Relaxed structures from a DFT study of these cases:
- tetrakis(dimethylamido)hafnium adsorbed on GaN(0001), with OH on three in four of the top Ga atoms and H2O on the rest
- the reaction O-H* + Hf(NMe2)4 → O-Hf(NMe2)3* + HNMe2 (with further changes of bonds; Hf(NMe2)4 = tetrakis(dimethylamido)hafnium) on GaN(0001), with OH on three in four of the top Ga atoms and H2O on the rest

They can include metastable forms and reference structures, such as a clean host or a free molecule. Learned potentials proposed many of the starting structures, and made any amorphous part.

A slab (C8Ga48H48HfN52O12), relaxed in r2SCAN+rVV10 with the first 57 atoms held:
169
Lattice="11.0056 0 0 -5.5028 9.5311 0 0 0 35" pbc="T T F"
H 1.828 0.011 6
H -0.904 1.588 6.001
H 1.827 3.166 6.001
H 7.331 3.188 6
H 4.599 4.765 6.001
H 7.33 6.343 6
H 1.828 6.365 6.001
H -0.904 7.942 6.001
H 1.828 9.52 6.001
N 7.339 0.003 7.021
N 4.586 1.588 6.954
N 10.085 1.588 7.021
N 1.836 3.18 7.021
N 7.339 3.174 7.02
N -0.917 4.766 6.954
N 4.582 4.765 7.021
N -3.667 6.357 7.02
N 1.836 6.351 7.021
N -0.921 7.942 7.021
N 4.586 7.942 6.954
N -3.667 9.528 7.02
Ga 3.708 0.068 7.604
Ga 0.917 1.588 7.64
Ga 6.341 1.589 7.604
Ga 3.708 3.109 7.604
Ga -1.795 3.245 7.604
Ga 0.839 4.766 7.604
Ga 6.42 4.765 7.64
Ga -1.795 6.286 7.604
Ga 3.708 6.422 7.604
Ga 0.917 7.942 7.64
Ga 6.342 7.943 7.604
Ga 3.708 9.463 7.604
N 3.668 0 9.56
N 9.171 0 9.56
N 0.917 1.588 9.56
N 6.42 1.588 9.56
N -1.834 3.177 9.56
N 3.668 3.177 9.56
N 0.917 4.766 9.56
N 6.42 4.766 9.56
N -1.834 6.354 9.56
N 3.668 6.354 9.56
N -4.586 7.943 9.56
N 0.917 7.943 9.56
Ga 1.834 0 10.198
Ga 7.337 0 10.198
Ga -0.917 1.588 10.198
Ga 4.586 1.588 10.198
Ga 1.834 3.177 10.198
Ga 7.337 3.177 10.198
Ga -0.917 4.766 10.198
Ga 4.586 4.766 10.198
Ga -3.668 6.354 10.198
Ga 1.834 6.354 10.198
Ga -0.917 7.943 10.198
Ga 4.586 7.943 10.198
N -0.917 1.589 12.141
N 1.835 3.168 12.144
N 7.339 3.16 12.146
N -0.915 4.774 12.139
N 4.582 4.772 12.136
N 7.339 6.343 12.126
N 1.826 6.361 12.142
N -0.914 7.941 12.142
N 4.58 7.963 12.144
N -3.668 9.526 12.126
N 4.595 1.593 12.151
N 1.831 9.529 12.157
Ga 3.666 0.001 12.778
Ga 9.164 0.017 12.819
Ga 0.914 1.57 12.782
Ga 6.421 1.577 12.828
Ga -1.823 3.186 12.789
Ga 3.674 3.179 12.778
Ga 0.916 4.764 12.779
Ga 6.426 4.757 12.765
Ga -1.84 6.356 12.797
Ga 3.665 6.373 12.767
Ga 0.912 7.947 12.811
Ga 6.425 7.932 12.77
N 3.662 0.007 14.7
N 0.925 1.559 14.717
N -1.813 3.203 14.718
N 3.676 3.198 14.745
N 6.415 4.742 14.687
N 0.93 4.752 14.727
N -1.854 6.362 14.74
N 3.667 6.383 14.705
N 6.429 7.919 14.691
N 9.16 0.039 14.789
N 6.411 1.564 14.815
N 0.913 7.94 14.765
Ga 1.83 3.157 15.284
Ga 4.597 4.797 15.27
Ga 4.606 7.964 15.346
Ga -0.898 1.631 15.404
Ga 4.552 1.58 15.394
Ga 7.354 3.175 15.352
Ga -0.911 4.792 15.397
Ga 1.844 6.342 15.351
Ga 7.314 6.339 15.374
Ga -0.936 7.954 15.371
Ga -3.665 9.5 15.367
Ga 1.832 9.514 15.461
O 7.587 3.383 17.137
O 4.187 1.629 17.213
O -0.606 1.963 17.208
O 1.866 2.928 17.212
O -0.637 5.022 17.201
O 4.701 5.083 17.189
O 7.043 6.061 17.202
O 2.017 6.38 17.205
O -1.24 8.048 17.178
O 4.772 7.951 17.163
O -3.799 9.352 17.197
H 5.618 5.6 17.311
H 2.662 2.336 17.399
H 0.992 2.463 17.42
H 7.409 5.165 17.388
H 3.966 5.678 17.446
H 1.84 8.207 17.372
H 5.644 8.363 17.353
O 1.784 9.195 17.357
H 4.054 0.71 17.491
H -1.197 2.686 17.474
H -1.136 5.803 17.482
H 1.257 5.853 17.517
H -3.082 8.755 17.473
H 7.224 2.729 17.77
H -0.502 8.29 17.762
H 3.876 8.417 18.454
H 10.606 0.641 19.23
H 5.026 2.642 19.266
H 8.491 3.683 19.259
H -1.216 6.843 19.338
H 6.103 4.018 19.39
H 0.518 6.519 19.402
N 7.058 2.149 19.529
N 3.695 8.626 19.467
H -2.044 9.153 19.627
Hf 7.187 0.107 19.65
N -0.022 8.528 19.748
H 9.159 2.162 19.823
C 5.911 3.013 19.783
H 4.453 6.688 19.845
H 2.688 6.798 19.826
H 5.787 8.638 19.768
C 8.293 2.828 19.915
C -0.284 7.105 19.853
C 4.935 9.316 19.884
C 3.601 7.312 20.133
H 4.574 0.839 20.256
C -1.15 9.298 20.251
H 10.368 0.093 20.926
H 5.706 3.105 20.86
H -0.394 6.782 20.899
H 8.247 3.191 20.95
H 3.59 7.446 21.214
H -1.406 9.014 21.282
N 7.439 0.002 21.711
H 8.942 1.483 21.919
H 0.563 7.975 22.076
C 8.366 0.779 22.513
C 1.29 8.588 22.6
H 9.082 0.128 23.043
H 2.019 7.912 23.078
H 7.838 1.355 23.289
H 0.769 9.107 23.42

A slab (Ga48H24N48O12), relaxed in r2SCAN+rVV10 with the first 57 atoms held:
132
Lattice="11.0056 0 0 -5.5028 9.5311 0 0 0 35" pbc="T T F"
H 1.828 0.011 6
H -0.904 1.588 6.001
H 1.827 3.166 6.001
H 7.331 3.188 6
H 4.599 4.765 6.001
H 7.33 6.343 6
H 1.828 6.365 6.001
H -0.904 7.942 6.001
H 1.828 9.52 6.001
N 7.339 0.003 7.021
N 4.586 1.588 6.954
N 10.085 1.588 7.021
N 1.836 3.18 7.021
N 7.339 3.174 7.02
N -0.917 4.766 6.954
N 4.582 4.765 7.021
N -3.667 6.357 7.02
N 1.836 6.351 7.021
N -0.921 7.942 7.021
N 4.586 7.942 6.954
N -3.667 9.528 7.02
Ga 3.708 0.068 7.604
Ga 0.917 1.588 7.64
Ga 6.341 1.589 7.604
Ga 3.708 3.109 7.604
Ga -1.795 3.245 7.604
Ga 0.839 4.766 7.604
Ga 6.42 4.765 7.64
Ga -1.795 6.286 7.604
Ga 3.708 6.422 7.604
Ga 0.917 7.942 7.64
Ga 6.342 7.943 7.604
Ga 3.708 9.463 7.604
N 3.668 0 9.56
N 9.171 0 9.56
N 0.917 1.588 9.56
N 6.42 1.588 9.56
N -1.834 3.177 9.56
N 3.668 3.177 9.56
N 0.917 4.766 9.56
N 6.42 4.766 9.56
N -1.834 6.354 9.56
N 3.668 6.354 9.56
N -4.586 7.943 9.56
N 0.917 7.943 9.56
Ga 1.834 0 10.198
Ga 7.337 0 10.198
Ga -0.917 1.588 10.198
Ga 4.586 1.588 10.198
Ga 1.834 3.177 10.198
Ga 7.337 3.177 10.198
Ga -0.917 4.766 10.198
Ga 4.586 4.766 10.198
Ga -3.668 6.354 10.198
Ga 1.834 6.354 10.198
Ga -0.917 7.943 10.198
Ga 4.586 7.943 10.198
N -0.913 1.602 12.133
N 1.836 3.172 12.143
N 7.335 3.163 12.143
N -0.916 4.774 12.142
N 4.586 4.769 12.141
N 7.34 6.341 12.133
N 1.828 6.356 12.142
N -0.913 7.942 12.145
N 4.586 7.955 12.136
N -3.668 9.526 12.132
N 1.825 9.526 12.149
N 4.589 1.591 12.153
Ga 9.168 0.021 12.772
Ga 0.917 1.576 12.78
Ga 6.418 1.581 12.822
Ga -1.833 3.191 12.792
Ga 3.671 3.178 12.784
Ga 0.914 4.763 12.788
Ga 6.428 4.753 12.782
Ga -1.836 6.358 12.804
Ga 3.664 6.368 12.764
Ga -4.579 7.931 12.769
Ga 0.914 7.938 12.817
Ga -1.836 9.528 12.79
N 3.658 -0.001 14.724
N 9.179 0.04 14.706
N 0.927 1.569 14.714
N -1.833 3.204 14.726
N 6.421 4.736 14.713
N 0.922 4.751 14.736
N -1.85 6.36 14.748
N 3.676 6.387 14.709
N 6.425 7.918 14.703
N 6.413 1.566 14.792
N 3.672 3.198 14.752
N 0.916 7.921 14.77
Ga 1.826 3.161 15.304
Ga 4.599 4.793 15.283
Ga 4.598 7.98 15.265
Ga -0.905 1.626 15.366
Ga 4.564 1.578 15.388
Ga 7.352 3.164 15.4
Ga -0.92 4.781 15.403
Ga 1.848 6.335 15.39
Ga 7.322 6.336 15.384
Ga -0.936 7.947 15.399
Ga -3.671 9.509 15.372
Ga 1.857 9.505 15.403
O 4.242 1.659 17.21
O -0.66 1.837 17.174
O 1.926 2.849 17.225
O 7.576 3.267 17.219
O -0.741 5.108 17.2
O 4.617 5.071 17.198
O 2.196 6.109 17.186
O 6.974 6.226 17.201
O -1.033 8.173 17.217
O 4.664 8.231 17.187
O -3.96 9.387 17.194
O 2.248 9.367 17.201
H 2.777 2.306 17.393
H 3.752 5.535 17.427
H 5.443 5.632 17.387
H 3.835 8.747 17.423
H 5.517 8.745 17.389
H 1.127 2.329 17.49
H 7.443 5.446 17.54
H 4.292 0.764 17.584
H 9.499 2.054 17.591
H 1.441 5.678 17.613
H -3.311 8.776 17.574
H 6.86 2.839 17.703
H -0.994 4.345 17.73
H -1 7.308 17.651
H 1.574 8.871 17.681

A slab (Ga48H24N48O12), relaxed in r2SCAN+rVV10 with the first 57 atoms held:
132
Lattice="11.0056 0 0 -5.5028 9.5311 0 0 0 35" pbc="T T F"
H 1.828 0.011 6
H -0.904 1.588 6.001
H 1.827 3.166 6.001
H 7.331 3.188 6
H 4.599 4.765 6.001
H 7.33 6.343 6
H 1.828 6.365 6.001
H -0.904 7.942 6.001
H 1.828 9.52 6.001
N 7.339 0.003 7.021
N 4.586 1.588 6.954
N 10.085 1.588 7.021
N 1.836 3.18 7.021
N 7.339 3.174 7.02
N -0.917 4.766 6.954
N 4.582 4.765 7.021
N -3.667 6.357 7.02
N 1.836 6.351 7.021
N -0.921 7.942 7.021
N 4.586 7.942 6.954
N -3.667 9.528 7.02
Ga 3.708 0.068 7.604
Ga 0.917 1.588 7.64
Ga 6.341 1.589 7.604
Ga 3.708 3.109 7.604
Ga -1.795 3.245 7.604
Ga 0.839 4.766 7.604
Ga 6.42 4.765 7.64
Ga -1.795 6.286 7.604
Ga 3.708 6.422 7.604
Ga 0.917 7.942 7.64
Ga 6.342 7.943 7.604
Ga 3.708 9.463 7.604
N 3.668 0 9.56
N 9.171 0 9.56
N 0.917 1.588 9.56
N 6.42 1.588 9.56
N -1.834 3.177 9.56
N 3.668 3.177 9.56
N 0.917 4.766 9.56
N 6.42 4.766 9.56
N -1.834 6.354 9.56
N 3.668 6.354 9.56
N -4.586 7.943 9.56
N 0.917 7.943 9.56
Ga 1.834 0 10.198
Ga 7.337 0 10.198
Ga -0.917 1.588 10.198
Ga 4.586 1.588 10.198
Ga 1.834 3.177 10.198
Ga 7.337 3.177 10.198
Ga -0.917 4.766 10.198
Ga 4.586 4.766 10.198
Ga -3.668 6.354 10.198
Ga 1.834 6.354 10.198
Ga -0.917 7.943 10.198
Ga 4.586 7.943 10.198
N -0.913 1.602 12.132
N 1.836 3.172 12.144
N 7.335 3.163 12.142
N -0.916 4.774 12.142
N 4.587 4.77 12.142
N 7.34 6.341 12.133
N 1.828 6.355 12.142
N -0.913 7.943 12.144
N 4.585 7.955 12.136
N -3.668 9.526 12.132
N 1.825 9.526 12.148
N 4.588 1.591 12.153
Ga 9.168 0.022 12.772
Ga 0.917 1.577 12.78
Ga 6.418 1.58 12.821
Ga -1.833 3.191 12.791
Ga 3.672 3.179 12.785
Ga 0.914 4.764 12.791
Ga 6.428 4.753 12.782
Ga -1.835 6.358 12.801
Ga 3.664 6.368 12.765
Ga -4.579 7.931 12.768
Ga 0.914 7.938 12.816
Ga -1.836 9.528 12.791
N 9.18 0.041 14.706
N 0.927 1.568 14.714
N -1.834 3.204 14.723
N 6.423 4.736 14.715
N 0.921 4.751 14.74
N -1.849 6.361 14.745
N 3.675 6.387 14.71
N 6.424 7.918 14.702
N -1.846 9.53 14.725
N 6.412 1.565 14.79
N 3.673 3.198 14.753
N 0.917 7.921 14.767
Ga 1.827 3.161 15.305
Ga 4.6 4.794 15.283
Ga 4.597 7.981 15.265
Ga -0.905 1.627 15.366
Ga 4.564 1.578 15.389
Ga 7.353 3.161 15.401
Ga -0.923 4.78 15.402
Ga 1.848 6.336 15.394
Ga 7.325 6.336 15.377
Ga -0.934 7.947 15.398
Ga -3.673 9.508 15.372
Ga 1.857 9.505 15.402
O 4.241 1.661 17.21
O -0.662 1.846 17.173
O 1.926 2.85 17.226
O 7.584 3.231 17.219
O -0.785 5.106 17.203
O 4.648 5.074 17.199
O 2.2 6.118 17.189
O 6.986 6.248 17.2
O -1.01 8.173 17.217
O 4.659 8.231 17.187
O -3.966 9.39 17.195
O 2.243 9.353 17.199
H 2.778 2.305 17.393
H 3.796 5.544 17.441
H 5.486 5.626 17.382
H 3.824 8.737 17.421
H 5.507 8.753 17.388
H 1.126 2.332 17.491
H 4.29 0.768 17.587
H 9.494 2.063 17.585
H 7.512 5.521 17.568
H 1.45 5.69 17.625
H -3.339 8.757 17.574
H 6.859 2.814 17.699
H -1.002 4.324 17.721
H -0.977 7.31 17.652
H 1.567 8.85 17.67

A slab (C6Ga48H41HfN51O12), relaxed in r2SCAN+rVV10 with the first 57 atoms held:
159
Lattice="11.0056 0 0 -5.5028 9.5311 0 0 0 35" pbc="T T F"
H 1.828 0.011 6
H -0.904 1.588 6.001
H 1.827 3.166 6.001
H 7.331 3.188 6
H 4.599 4.765 6.001
H 7.33 6.343 6
H 1.828 6.365 6.001
H -0.904 7.942 6.001
H 1.828 9.52 6.001
N 7.339 0.003 7.021
N 4.586 1.588 6.954
N 10.085 1.588 7.021
N 1.836 3.18 7.021
N 7.339 3.174 7.02
N -0.917 4.766 6.954
N 4.582 4.765 7.021
N -3.667 6.357 7.02
N 1.836 6.351 7.021
N -0.921 7.942 7.021
N 4.586 7.942 6.954
N -3.667 9.528 7.02
Ga 3.708 0.068 7.604
Ga 0.917 1.588 7.64
Ga 6.341 1.589 7.604
Ga 3.708 3.109 7.604
Ga -1.795 3.245 7.604
Ga 0.839 4.766 7.604
Ga 6.42 4.765 7.64
Ga -1.795 6.286 7.604
Ga 3.708 6.422 7.604
Ga 0.917 7.942 7.64
Ga 6.342 7.943 7.604
Ga 3.708 9.463 7.604
N 3.668 0 9.56
N 9.171 0 9.56
N 0.917 1.588 9.56
N 6.42 1.588 9.56
N -1.834 3.177 9.56
N 3.668 3.177 9.56
N 0.917 4.766 9.56
N 6.42 4.766 9.56
N -1.834 6.354 9.56
N 3.668 6.354 9.56
N -4.586 7.943 9.56
N 0.917 7.943 9.56
Ga 1.834 0 10.198
Ga 7.337 0 10.198
Ga -0.917 1.588 10.198
Ga 4.586 1.588 10.198
Ga 1.834 3.177 10.198
Ga 7.337 3.177 10.198
Ga -0.917 4.766 10.198
Ga 4.586 4.766 10.198
Ga -3.668 6.354 10.198
Ga 1.834 6.354 10.198
Ga -0.917 7.943 10.198
Ga 4.586 7.943 10.198
N 1.833 0.001 12.135
N -0.907 1.594 12.135
N 4.589 1.585 12.15
N 1.846 3.174 12.136
N 7.329 3.169 12.145
N -0.92 4.775 12.139
N 4.594 4.773 12.14
N 7.34 6.345 12.141
N 1.828 6.355 12.137
N -0.918 7.946 12.147
N 4.578 7.942 12.14
N 1.826 9.528 12.146
Ga 3.662 0.003 12.801
Ga 9.168 0.009 12.764
Ga 0.93 1.591 12.785
Ga 6.415 1.582 12.82
Ga -1.837 3.184 12.765
Ga 3.686 3.183 12.794
Ga 0.919 4.758 12.773
Ga 6.423 4.76 12.805
Ga 3.657 6.349 12.786
Ga -1.835 6.362 12.8
Ga 0.913 7.936 12.803
Ga 6.42 7.938 12.766
N 3.639 0.002 14.744
N 9.178 0.025 14.707
N 0.933 1.598 14.729
N -1.83 3.186 14.701
N 3.703 3.199 14.728
N 0.915 4.747 14.704
N 6.433 4.752 14.744
N 3.642 6.361 14.738
N 0.909 7.93 14.746
N 6.409 7.932 14.697
N 6.416 1.569 14.787
N -1.835 6.361 14.762
Ga -0.908 1.615 15.293
Ga -0.912 4.761 15.319
Ga 4.581 7.942 15.264
Ga 4.562 1.594 15.414
Ga 1.867 3.186 15.354
Ga 7.343 3.168 15.393
Ga 4.603 4.785 15.401
Ga 1.806 6.338 15.391
Ga 7.332 6.352 15.382
Ga -0.929 7.964 15.392
Ga -3.697 9.524 15.375
Ga 1.846 9.51 15.379
O -0.804 1.733 17.19
O 4.318 1.653 17.224
O 7.719 3.149 17.176
O 2.051 3.299 17.19
O -0.791 4.752 17.224
O 4.828 5.059 17.204
O 1.653 6.069 17.227
O 7.206 6.508 17.211
O 4.462 8.14 17.197
O -0.91 8.214 17.217
O 2.184 9.224 17.182
O -4.161 9.493 17.188
H 0.036 1.306 17.449
H 2.85 2.77 17.416
H 0.063 5.215 17.407
H 1.991 5.161 17.381
H 6.349 6.066 17.41
H 3.554 8.63 17.355
H 5.244 8.706 17.421
H 4.312 0.749 17.572
H 4.097 5.569 17.57
H -3.723 8.727 17.591
H 1.457 8.734 17.594
H -0.927 7.375 17.688
Hf -1.849 3.202 18.402
H -2.909 5.669 18.421
H 0.901 3.113 18.471
H 6.816 1.402 18.893
H 6.365 4.338 19.237
N -2.701 5.154 19.304
N 0.397 3.102 19.381
H 0.171 1 19.576
H 0.945 5.131 19.577
H -0.942 6.263 19.641
C 7.191 1.41 19.916
H 1.822 1.596 19.853
C 6.977 4.934 19.913
C 0.759 1.812 20.004
N 8.424 2.178 20.014
C 1.03 4.198 20.134
H 6.477 5.895 20.085
C -1.888 6.046 20.137
H 7.345 0.367 20.232
H 2.096 3.998 20.289
H -2.408 6.993 20.319
H 6.41 1.838 20.566
H 7.087 4.411 20.863
H 0.553 1.847 21.073
H 0.555 4.316 21.109
H -1.677 5.575 21.099
C 8.846 2.276 21.39
H -1.315 2.962 21.5
H 9.15 1.302 21.805
H 8.033 2.65 22.034

A slab (C6Ga48H41HfN51O12), relaxed in r2SCAN+rVV10 with the first 57 atoms held:
159
Lattice="11.0056 0 0 -5.5028 9.5311 0 0 0 35" pbc="T T F"
H 1.828 0.011 6
H -0.904 1.588 6.001
H 1.827 3.166 6.001
H 7.331 3.188 6
H 4.599 4.765 6.001
H 7.33 6.343 6
H 1.828 6.365 6.001
H -0.904 7.942 6.001
H 1.828 9.52 6.001
N 7.339 0.003 7.021
N 4.586 1.588 6.954
N 10.085 1.588 7.021
N 1.836 3.18 7.021
N 7.339 3.174 7.02
N -0.917 4.766 6.954
N 4.582 4.765 7.021
N -3.667 6.357 7.02
N 1.836 6.351 7.021
N -0.921 7.942 7.021
N 4.586 7.942 6.954
N -3.667 9.528 7.02
Ga 3.708 0.068 7.604
Ga 0.917 1.588 7.64
Ga 6.341 1.589 7.604
Ga 3.708 3.109 7.604
Ga -1.795 3.245 7.604
Ga 0.839 4.766 7.604
Ga 6.42 4.765 7.64
Ga -1.795 6.286 7.604
Ga 3.708 6.422 7.604
Ga 0.917 7.942 7.64
Ga 6.342 7.943 7.604
Ga 3.708 9.463 7.604
N 3.668 0 9.56
N 9.171 0 9.56
N 0.917 1.588 9.56
N 6.42 1.588 9.56
N -1.834 3.177 9.56
N 3.668 3.177 9.56
N 0.917 4.766 9.56
N 6.42 4.766 9.56
N -1.834 6.354 9.56
N 3.668 6.354 9.56
N -4.586 7.943 9.56
N 0.917 7.943 9.56
Ga 1.834 0 10.198
Ga 7.337 0 10.198
Ga -0.917 1.588 10.198
Ga 4.586 1.588 10.198
Ga 1.834 3.177 10.198
Ga 7.337 3.177 10.198
Ga -0.917 4.766 10.198
Ga 4.586 4.766 10.198
Ga -3.668 6.354 10.198
Ga 1.834 6.354 10.198
Ga -0.917 7.943 10.198
Ga 4.586 7.943 10.198
N 1.834 0 12.14
N 7.333 0 12.145
N -0.91 1.591 12.135
N 1.844 3.174 12.131
N 7.33 3.172 12.144
N -0.923 4.776 12.142
N 4.596 4.77 12.138
N -3.666 6.35 12.147
N 1.829 6.355 12.131
N -0.921 7.946 12.148
N 4.581 7.942 12.141
N 4.588 1.581 12.151
Ga 3.662 0.001 12.812
Ga 9.171 0.005 12.773
Ga 0.928 1.592 12.784
Ga 6.416 1.585 12.815
Ga -1.837 3.18 12.768
Ga 3.682 3.179 12.783
Ga 0.919 4.759 12.767
Ga 6.425 4.762 12.805
Ga 3.66 6.35 12.776
Ga -1.836 6.364 12.809
Ga 0.914 7.938 12.79
Ga 6.417 7.942 12.781
N 9.181 0.015 14.724
N 0.93 1.607 14.717
N -1.833 3.18 14.703
N 3.692 3.191 14.716
N 0.915 4.753 14.695
N 6.428 4.756 14.749
N 3.647 6.355 14.721
N 0.916 7.934 14.721
N 6.403 7.939 14.72
N 3.642 0.001 14.767
N 6.418 1.576 14.78
N -1.836 6.367 14.779
Ga -0.904 1.609 15.308
Ga -0.911 4.756 15.312
Ga 4.575 7.943 15.295
Ga 1.799 0.008 15.396
Ga 4.567 1.597 15.401
Ga 1.854 3.191 15.355
Ga 7.345 3.171 15.399
Ga 4.584 4.776 15.362
Ga 1.807 6.343 15.364
Ga 7.327 6.357 15.393
Ga -0.91 7.969 15.406
Ga 1.843 9.514 15.366
O 1.388 0.081 17.189
O -0.835 1.651 17.195
O 4.39 1.783 17.223
O 7.701 3.172 17.188
O 2.05 3.288 17.185
O -0.752 4.661 17.202
O 4.621 5.112 17.194
O 1.575 6.156 17.209
O 7.148 6.501 17.22
O 4.205 7.889 17.211
O -0.739 8.202 17.227
O 2.104 9.242 17.186
H 3.284 8.398 17.338
H -0.053 1.079 17.419
H 2.806 2.697 17.394
H 0.094 5.135 17.39
H 6.333 6.008 17.433
H 2.091 5.368 17.456
H 4.108 6.948 17.476
H -4.097 8.711 17.547
H 1.287 8.865 17.548
H 4.414 0.913 17.644
H -0.3 7.431 17.606
H 4.561 4.289 17.694
H 0.9 3.003 18.446
Hf 9.18 3.148 18.383
H -2.825 5.663 18.399
H 6.798 1.445 18.904
N -2.587 5.166 19.28
N 0.408 3.003 19.365
H 6.482 4.357 19.369
H -0.797 6.25 19.483
H 0.113 0.91 19.551
H 1.015 5.014 19.566
H 1.78 1.447 19.829
C 7.17 1.449 19.928
C 0.726 1.699 19.984
N 8.421 2.186 20.023
C 7.124 5.003 19.967
C -1.713 6.067 20.041
C 1.084 4.074 20.112
H 6.635 5.976 20.097
H 7.296 0.403 20.247
H 2.147 3.841 20.25
H -2.204 7.03 20.217
H 6.398 1.897 20.576
H 7.276 4.541 20.942
H -1.461 5.619 21.004
H 0.524 1.742 21.054
H 0.629 4.199 21.097
C 8.848 2.276 21.397
H -1.296 2.939 21.503
H 9.128 1.295 21.812
H 8.046 2.67 22.044

A slab (C8Ga48H48HfN52O12), relaxed in r2SCAN+rVV10 with the first 57 atoms held:
169
Lattice="11.0056 0 0 -5.5028 9.5311 0 0 0 35" pbc="T T F"
H 1.828 0.011 6
H -0.904 1.588 6.001
H 1.827 3.166 6.001
H 7.331 3.188 6
H 4.599 4.765 6.001
H 7.33 6.343 6
H 1.828 6.365 6.001
H -0.904 7.942 6.001
H 1.828 9.52 6.001
N 7.339 0.003 7.021
N 4.586 1.588 6.954
N 10.085 1.588 7.021
N 1.836 3.18 7.021
N 7.339 3.174 7.02
N -0.917 4.766 6.954
N 4.582 4.765 7.021
N -3.667 6.357 7.02
N 1.836 6.351 7.021
N -0.921 7.942 7.021
N 4.586 7.942 6.954
N -3.667 9.528 7.02
Ga 3.708 0.068 7.604
Ga 0.917 1.588 7.64
Ga 6.341 1.589 7.604
Ga 3.708 3.109 7.604
Ga -1.795 3.245 7.604
Ga 0.839 4.766 7.604
Ga 6.42 4.765 7.64
Ga -1.795 6.286 7.604
Ga 3.708 6.422 7.604
Ga 0.917 7.942 7.64
Ga 6.342 7.943 7.604
Ga 3.708 9.463 7.604
N 3.668 0 9.56
N 9.171 0 9.56
N 0.917 1.588 9.56
N 6.42 1.588 9.56
N -1.834 3.177 9.56
N 3.668 3.177 9.56
N 0.917 4.766 9.56
N 6.42 4.766 9.56
N -1.834 6.354 9.56
N 3.668 6.354 9.56
N -4.586 7.943 9.56
N 0.917 7.943 9.56
Ga 1.834 0 10.198
Ga 7.337 0 10.198
Ga -0.917 1.588 10.198
Ga 4.586 1.588 10.198
Ga 1.834 3.177 10.198
Ga 7.337 3.177 10.198
Ga -0.917 4.766 10.198
Ga 4.586 4.766 10.198
Ga -3.668 6.354 10.198
Ga 1.834 6.354 10.198
Ga -0.917 7.943 10.198
Ga 4.586 7.943 10.198
N 1.835 0.001 12.122
N -0.918 1.608 12.138
N 1.84 3.176 12.137
N 7.331 3.166 12.149
N 4.592 4.776 12.14
N 7.34 6.334 12.14
N 1.827 6.355 12.141
N -0.917 7.94 12.14
N 4.579 7.951 12.134
N 1.83 9.53 12.147
N 4.597 1.59 12.152
N -0.921 4.762 12.152
Ga -4.581 7.935 12.747
Ga 3.665 0 12.776
Ga 9.173 0.02 12.773
Ga 0.918 1.583 12.769
Ga 6.428 1.581 12.829
Ga 3.68 3.186 12.777
Ga 9.155 3.185 12.817
Ga 6.42 4.748 12.81
Ga 0.914 4.762 12.785
Ga -1.832 6.352 12.801
Ga 3.662 6.361 12.78
Ga 0.913 7.942 12.801
N 3.651 0.004 14.709
N 9.193 0.039 14.71
N 0.929 1.58 14.697
N 3.686 3.201 14.721
N 0.922 4.747 14.734
N 3.659 6.384 14.727
N -4.577 7.931 14.665
N 0.906 7.935 14.74
N 6.433 1.562 14.808
N 9.138 3.19 14.777
N 6.418 4.729 14.752
N -1.831 6.355 14.753
Ga 4.565 1.585 15.343
Ga 1.853 3.162 15.277
Ga 7.333 6.345 15.346
Ga 4.609 7.963 15.256
Ga -3.679 9.515 15.345
Ga -0.896 1.616 15.371
Ga -0.92 4.775 15.402
Ga 4.587 4.796 15.39
Ga 1.827 6.347 15.38
Ga -0.933 7.962 15.377
Ga 1.867 9.489 15.403
Ga 7.327 3.168 15.471
O -0.493 1.904 17.14
O 4.335 1.698 17.178
O 1.983 2.856 17.2
O -0.785 4.805 17.238
O 4.628 4.978 17.212
O 1.861 6.326 17.221
O 7.106 6.377 17.152
O -1.109 8.22 17.188
O 4.755 8.25 17.164
O 2.268 9.178 17.189
O -3.921 9.394 17.187
H 6.194 6.057 17.309
H 5.632 8.766 17.326
H 1.194 2.284 17.415
H 2.854 2.353 17.364
O 7.14 3.022 17.391
H 1.886 8.316 17.44
H 3.923 8.759 17.392
H 4.386 0.796 17.536
H 6.219 2.7 17.502
H -0.602 3.878 17.471
H 3.793 5.381 17.501
H 1.132 5.759 17.522
H -3.3 8.715 17.499
H -0.828 7.449 17.692
H 9.867 1.786 17.881
H 7.685 5.405 18.401
H 6.503 0.165 19.006
H -1.265 5.714 19.23
H 4.783 0.249 19.367
N 7.724 5.216 19.428
H 5.622 5.313 19.382
H 3.145 9.343 19.549
H 4.904 9.528 19.465
N 9.33 1.803 19.605
H 0.401 2.207 19.645
Hf 7.622 2.964 19.646
C 5.778 0.532 19.736
H 6.412 6.865 19.669
H -2.297 7.059 19.75
C 9.49 0.394 19.923
N 5.887 1.965 19.907
H -0.621 3.624 19.869
C 6.447 5.798 19.909
C -2.101 5.988 19.871
H 3.832 2.401 20.042
C -0.531 2.559 20.108
C 4.756 2.502 20.629
H 0.419 9.524 20.689
H 4.896 3.561 20.851
H -1.851 5.782 20.907
H 9.577 0.229 21.007
H 6.331 5.658 20.98
H -0.431 2.469 21.198
H 4.605 1.98 21.587
H 7.655 1.252 21.726
N 7.775 3.376 21.683
H 7.817 5.418 22.238
C 7.75 2.107 22.4
C 7.86 4.422 22.671
H 8.668 1.955 22.989
H 6.902 2.057 23.1
H -2.212 4.361 23.255
H 7.034 4.352 23.4
